Computed values

According to ωB97X-D3(BJ), gaseous La(NH2)(NEtMe)2 (name: amidobis(ethylmethylamido)lanthanum) has a La-N distance (center to ligand) of 2.320 Å, a smallest N-La-N angle of 118 degrees and a largest N-La-N angle of 121 degrees.